Computed values

According to r²SCAN+rVV10, adsorbed OH on a bare β-Si₃N₄ (0001) surface (adsorbed as the whole molecule, 0.67 per square nanometre) (remark: not checked against measurements; the surface is metastable, as it has a lower form) has a binding energy to the surface (negative if bound) of -4.47 eV.

At the HSE06-D3(BJ)//r²SCAN+rVV10 level, the reaction O-H* + Ru(tmm)(CO)3 → O-Ru(CO)3(tmm·H)* (Ru(tmm)(CO)3 = tricarbonyl(trimethylenemethane)ruthenium) at a full inhibitor layer of acetylacetone (enol) (bound by Hacac + OH* → C5H7O2* + H2O; 2.0 per nm²) on amorphous TiO₂ surface bearing 4.1 OH groups per nm² (1.46 nm² supercell) (remark: not checked against measurements; from a constrained structure, not a true saddle; one patch of a glass that a learned potential made) shows an E_TS − E(separated reactants) of 0.60 eV, an activation barrier from the adsorbed state of 1.53 eV and a change in transition-state energy on inhibition, inhibited minus uninhibited, most favourable site on each surface of 0.38 eV.